the activated complex of the insertion VCl4(g) + SiF2(g) → V(SiClF2)Cl3(g) (doublet PES) was studied in ωB97X-D3(BJ), where its V-Cl distance (breaking bond) equals 2.14 angstrom, its V-Cl Mayer bond order (breaking bond) equals 1.11, its length of the forming V–Si bond equals 3.52 angstrom, its Mayer bond order of the forming V-Si bond equals 0.10, its length of the forming Si–Cl bond equals 3.04 angstrom and its Mayer bond order of the forming Si-Cl bond equals 0.11.